{"formula": "TiN(001)/a-Al2O3/TiN(001) MIM structure with 5.2 added oxygen atoms per nm²", "case": "Al atom (bonded to 5 O at 1.73 to 2.16 Å; 3.9 Å into the amorphous Al2O3 from the electrode's outer plane) in a stack", "xc": "PBEsol ΔSCF on r2SCAN geometries", "remark": "atoms' shifts narrowly missed their lab check; one small model of the interface; the stack has a lower, rebuilt form; the oxide's binding energies are probably too high", "Al 2p binding energy relative to the Fermi level, calibrated to one measured line [eV]": 74.62}
{"formula": "W/a-Al2O3/W junction with (110)-oriented electrodes", "case": "Al atom (bonded to 3 O at 1.81 to 2.02 Å and 1 W at 2.69 Å; 2.6 Å into the amorphous Al2O3 from the electrode's outer plane) in a stack", "xc": "r2SCAN ΔSCF", "remark": "atoms' shifts narrowly missed their lab check; one small model of the interface; the stack has a lower, rebuilt form; the oxide's binding energies are probably too high", "Al 2p binding energy relative to the Fermi level, calibrated to one measured line [eV]": 73.86}
{"formula": "amorphous HfO2 capacitor with TiN(001) electrodes", "case": "added Al atom (bonded to 5 O at 1.84 to 1.92 Å; 2.6 Å into the amorphous HfO2 from the electrode's outer plane) at Al on N's site (2.6 Å into the amorphous HfO2 from the electrode's outer plane) in a stack", "xc": "PBEsol ΔSCF on r2SCAN geometries", "remark": "atoms' shifts narrowly missed their lab check; one small model of the interface; the stack has a lower, rebuilt form; includes a wider rearrangement of the stack; atoms move off their sites; the oxide's binding energies are probably too high", "Al 2p binding energy relative to the Fermi level, calibrated to one measured line [eV]": 75.34}
{"formula": "Ti3AlC(001)/m-HfO2(001)/Ti3AlC(001) stack", "case": "Al atom (bonded to 1 O at 1.90 Å and 7 Ti at 2.73 to 3.10 Å; in the electrode's outer plane) in a stack", "xc": "LAK ΔSCF on r2SCAN geometries", "remark": "atoms' shifts narrowly missed their lab check; one small model of the interface; the stack's own moments are left out", "Al 2p binding energy relative to the Fermi level, calibrated to one measured line [eV]": 72.80}
{"formula": "amorphous Al2O3 between TaN(001) electrodes with 4.8 more O per nm²", "case": "Al atom (bonded to 5 O at 1.80 to 2.06 Å and 1 N at 1.99 Å; 2.1 Å into the amorphous Al2O3 from the electrode's outer plane) in a stack", "xc": "PBEsol ΔSCF on r2SCAN geometries", "remark": "atoms' shifts narrowly missed their lab check; one small model of the interface; the stack has a lower, rebuilt form; the oxide's binding energies are probably too high", "Al 2p binding energy relative to the Fermi level, calibrated to one measured line [eV]": 75.00}